Calculated properties

Q: What does rVV10 give for alpha-GeS?
A: The minimum optical phonon frequency ω_min at the Γ point (imaginary modes negative) is 40.70 cm^-1.

Q: What does MS-PBEl give for Pd₅Hg in Cmmm?
A: The cell volume per atom is 15.5 A^3/atom.

Task: estimate the SevenNet-l3i5 (machine-learned potential) result for Rh3NiGa2 in Cmmm.
Answer: E_form -0.47 eV/atom

Task: estimate the hybrid DFT (HSE06) result for TaVCrRu in P4mm.
Answer: K0 266 GPa

Q: What does DFT (LDA) give for Sn₃Si₃Ge₂ in Cm?
A: The E_form is 0.13 eV/atom.

Task: estimate the PET-OMat-S (machine-learned potential) result for RbZnP in P6̄m2.
Answer: E_form -0.42 eV/atom

Q: What does DFT-PBEsol give for Pb₃GeSn₂ in P3m1?
A: The cell volume per atom is 35.9 A^3/atom.

Task: estimate the r2SCAN+rVV10 result for MoZn₂Al in P4/mmm.
Answer: density of states N(E) averaged over approximately EF ± 0.2 eV 0.545 states/eV per atom and Fermi velocity averaged over the Fermi surface 3.833 10⁵ m/s